Computed values

According to BEEF-vdW + harmonic transition-state theory on rescaled rev-vdW-DF2 geometries and vibrations, inward N diffusion at Ru(10-10) (the most weakly bound atom of an adsorbed layer of 10.1 N atoms/nm² (7 per cell), with the others left on the surface, from its most stable site on the surface to that up to 2.15 Å deep) (remark: not checked against measurements; metastable, as a structure with two adatoms bonded lies lower; the saddle leads to a state with another adatom moved) has a log10 of the rate constant in s⁻¹ (200 °C) of 4.1, a log10 of the rate constant in s⁻¹ (300 °C) of 5.7 and a log10 of the rate constant in s⁻¹ (400 °C) of 6.8.
According to HSE06 on r2SCAN+rVV10 geometries, P42/nmc-phase ZrO$_{2}$ whose cation sites are 6.25% La and whose O sites are 1.56% vacant, the vacancies compensating the dopant (clamped to the polar phase's (111) plane at 0% biaxial strain, in its own lowest orientation, one quasi-random Zr30La2O63 cell) (remark: the same calculation in r2SCAN+rVV10 missed its lab check) has an energy relative to the polar Pca21 film of 5.2 meV per formula unit.
At the HSE06 on r2SCAN geometries level, an O atom (neighbours Ga at 1.85 Å (which has 3 O), Ga at 1.86 Å (6 O), Zn at 1.99 Å (4 O); 3.16 Å from the defect) at an O vacancy holding one H (charge -1; as H on metal; the missing O was bonded to 2 Ga and 1 Zn; nearest metals Ga at 1.5 Å, Ga at 1.5 Å, Zn at 2.0 Å, Zn at 3.8 Å and In at 3.8 Å) in non-crystalline InGaZnO$_{4}$ (remark: such values missed their lab check; a learned potential made the glass; metals trap two of the electrons, and in HSE06 such forms are almost never as stable as charge +1) shows a quadrupole coupling C_Q of ¹⁷O of 3.17 MHz and a field-gradient asymmetry η of 0.81.
At the HISS level, V_O near the a-Al$_{2}$O$_{3}$/β-Ga$_{2}$O$_{3}$(-201) interface (1.4 Å into the amorphous Al2O3 from interface 1, at a site bonded to 3 Al) (remark: one site in one model; a metastable level in HSE06; a lower structure may be missing; the same calculation in HSE06 missed its lab check) shows a transition level above valence band of β-Ga2O3 (+2/+1) of 4.93 eV.
According to r2SCAN ΔSCF, an O atom (bonded to 3 W at 2.06 to 2.35 Å and 1 Hf at 2.06 Å; 2.6 Å from the defect's centre; 1.4 Å outside the electrode's outer plane) at interstitial O (1.3 Å outside the electrode's outer plane) in a stack of W(110)–amorphous HfO$_{2}$–W(110) junction with O added at an areal density of 6.2 nm⁻² (remark: atoms' shifts narrowly missed their lab check; one small model of the interface; the stack has a lower, rebuilt form; includes a wider rearrangement of the stack; the shift's zero is unsure by a few tenths of an eV) has a core-level O 1s binding-energy shift (relative to the mean line 3 to 5.5 Å from the metal in the amorphous HfO2 without the defect) of 0.08 eV.
According to RPBE//rev-vdW-DF2, SiHCl3 adsorbed on Ni-terminated δ-Ni2Si(100) (axes b < a < c) precovered with 5.7 CO per nm² (1.05 nm² cell) (remark: the same calculation in rev-vdW-DF2 missed its lab check on clean surfaces; the layer rearranges into a higher form than its reference, and a lower one may exist; it may split as it lands; an adsorbed state may be short-lived) has a change in adsorption energy from the clean surface (positive if weaker) of 1.44 eV.
According to r2SCAN meta-GGA, a Zn atom (with a share of the trapped electrons; neighbours O at 1.99, 2.06 and 2.12 Å; nearest metal Zn at 2.38 Å; 4.31 Å from the defect) at interstitial H (charge -1; as a hydroxyl; nearest metals Ga at 2.4 Å, Zn at 2.6 Å, Zn at 2.7 Å, Zn at 3.1 Å and Ga at 3.2 Å) in amorphous gallium-zinc oxide (2:1 Ga:Zn) (remark: such values missed their lab check; a learned potential made the glass; metals trap two of the electrons) has a quadrupole coupling C_Q of ⁶⁷Zn of -13.7 MHz and a field-gradient asymmetry η of 0.32.
At the r2SCAN meta-GGA level, an O atom (bonded to 3 Ga; 2.63 Å from the defect) at an O vacancy (charge +2; the missing O was bonded to 3 Ga; nearest metals Ga at 2.3 Å, Ga at 2.3 Å, Ga at 2.5 Å, Ga at 3.1 Å and Ga at 3.1 Å) in amorphous Ga2O3 (remark: not checked against measurements; a learned potential made the glass; without the cell's charged background, about 0.2 eV higher per unit of positive charge; with the core hole its sign may differ) shows an initial-state O 1s binding-energy shift (relative to its element's mean in the defect-free film) of 0.48 eV and an initial-state O 1s binding-energy shift (relative to the same atom without the defect) of 0.72 eV.
At the PBEsol on rescaled r2SCAN geometries level, a free-standing 1.14 nm thick (110) film of WSi2 (space group I4/mmm) (5 atomic layers, with 5.6 N atoms/nm² adsorbed in an ordered layer on the top face) (remark: this method missed its lab check on elements' work functions) shows a work function (mean of the top and bottom faces) of 4.91 eV.
According to r2SCAN+rVV10 with HSE06 band edges, As in an interstitial position in cubic ordered Mg$_{0.75}$Cd$_{0.25}$Te (space group P-43m, no. 215) (an ordered alloy, in the growth that favours it most, with chemical potentials relative to the elements of 0 eV for As) (remark: a lower state may be missing; not checked against measurements) has a formation energy with Fermi level in mid gap of 2.50 eV.
At the HSE06 hybrid DFT level, Nb on In's site in InAl3As4 (space group P-43m) (an ordered alloy) shows an emission width at 300 K (electron capture at charge +1) of 0.22 eV.
According to HSE06 hybrid DFT, O on the N site paired with B on the Al site in wurtzite AlN (space group P6$_{3}$mc, no. 186) (charge 0, spin 1/2, about Cs symmetry, nucleus: Al with 4 N at 1.88 to 1.94 Å, 3.25 Å from the atom with the most spin) has a quadrupole coupling eQVzz/h of ²⁷Al of -2.38 MHz, a field-gradient asymmetry η of 0.70, a net spin on the atom (in its Voronoi cell) of 0.021 electrons, a net s spin on the atom (in its PAW sphere) of 0.008 electrons, a net p spin on the atom (in its PAW sphere) of 0.008 electrons and a net d spin on the atom (in its PAW sphere) of 0.001 electrons.